| compound | space group | system | theory | remark | surface energy σ [J m-2] |
|---|---|---|---|---|---|
| Cd₆GaCr₁₆GeAsS₃₁ (111̄) surface | Cm, monoclinic | - | r2SCAN meta-GGA | may be polar | 0.84 |
| Mg₂ScTi₂VN₆ (011̄4) surface | P3m1, trigonal | - | DFT (PBEsol) | - | 1.21 |
| NaAgSc₂Se₄ (011̄5) surface | R3̄m, rhombohedral | - | r2SCAN meta-GGA | - | 0.40 |
| SrMn3O4 | P63mc | (11-20) surface | r2SCAN+U | - | 0.78 |
| BaAu₂S₂ (105) surface | I4₁/amd, tetragonal | - | r2SCAN meta-GGA | - | 0.51 |
| CdBr3Cl2 | P-1 | (100) surface | r2SCAN+rVV10 | - | 0.24 |
| NbNiSi | Pnma | (210) surface, no spin | r2SCAN meta-GGA | - | 2.35 |
| Ba₄Bi₂O₉ (201) surface | P2₁/c, monoclinic | - | r2SCAN meta-GGA | - | 0.68 |
| perovskite NaSbO3 | Pnma | (100) surface | r2SCAN meta-GGA | - | 1.42 |
| CdMnGeO₄ (120) surface | Imma, orthorhombic | - | r2SCAN+U+rVV10 | - | 1.19 |
| InSn₃Sb (011̄8) surface | R3m, rhombohedral | - | r2SCAN+rVV10 | - | 0.77 |
| Nb₂Mn₃Al (101̄0) surface | P6₃/mmc, hexagonal | - | r2SCAN meta-GGA | - | 2.31 |
| Cs₃SI (001) surface | Cmcm, orthorhombic | - | r2SCAN meta-GGA | - | 0.16 |
| ZrNb₂Fe₅ (0001) surface | P6₃mc, hexagonal | - | r2SCAN meta-GGA | - | 2.47 |
| MgTe (101̄3) surface | P3̄m1, trigonal | - | r2SCAN+rVV10 | - | 0.20 |
| Mn₃CuGa₂ (112̄0) surface | P3̄m1, trigonal | - | r2SCAN meta-GGA | - | 1.31 |
| zircon ScVO₄ (100) surface | - | - | r2SCAN meta-GGA | - | 0.60 |
| CaBe(CO₃)₂ (001) surface | C2, monoclinic | - | r2SCAN meta-GGA | - | 0.62 |
| CaCeBiAuO6 | Pm | (110) surface | r2SCAN meta-GGA | - | 0.62 |
| Fe₂GeO₅ (001) surface | P2/m, monoclinic | - | r2SCAN meta-GGA | may be polar | 0.58 |
| HfMn3Co8Si4 | Pm-3m | (210) surface | r2SCAN meta-GGA | - | 2.51 |
| Ac2O2Se | I4/mmm | (105) surface | r2SCAN+rVV10 | - | 0.94 |
| YAlO3 | Pnma | (100) surface | r2SCAN meta-GGA | - | 1.68 |
| TaNb₄Fe₄Ge₄ (121) surface | I4/m, tetragonal | - | r2SCAN meta-GGA | - | 2.09 |
| Hf₃Ti₂N₆ (101̄) surface | C2/m, monoclinic | - | r2SCAN meta-GGA | - | 1.34 |
| CsRb₂TlAt₄ (0001) surface | R3̄m, rhombohedral | - | r2SCAN+rVV10 | - | 0.23 |
| Li2Ca2NdYF12 | C2 | (13-1) surface | r2SCAN meta-GGA | - | 0.49 |
| γ-SeO2 | Pmc21 | (100) surface | r2SCAN+rVV10 | - | 0.59 |
| BaCdInBi2 | I-4m2 | (116) surface | r2SCAN+rVV10 | - | 0.32 |
| La3Mg4Sb5O21 | C2 | (301) surface | r2SCAN+U | may be polar | 1.41 |
| TaPtCu (001) surface | Imm2, orthorhombic | - | r2SCAN meta-GGA | - | 2.47 |
| Mn(SCN)₂ (111) surface | C2/m, monoclinic | - | r2SCAN+rVV10 | - | 0.20 |